DFT results

r²SCAN+SOC run on C14H12S6 in C2/c finished: valence spin splitting = 0.00 meV, valence spin splitting coefficient α = 0.00 eV Å, conduction spin splitting = 0.00 meV, conduction spin splitting coefficient α = 0.00 eV Å
r²SCAN+SOC run on Br6Cs2NaRh in P-3m1, #164 finished: valence spin splitting = 0.00 meV, valence spin splitting coefficient α = 0.00 eV Å, conduction spin splitting = 0.00 meV, conduction spin splitting coefficient α = 0.00 eV Å
r²SCAN+SOC run on CsF6GeTl in P312, #149 finished: valence spin splitting = 7 meV, conduction spin splitting = 0.00 meV
r²SCAN+SOC run on B3H2Na3O7 in Pnma, #62 finished: valence spin splitting = 0.00 meV, valence spin splitting coefficient α = 0.00 eV Å, conduction spin splitting = 0.00 meV, conduction spin splitting coefficient α = 0.00 eV Å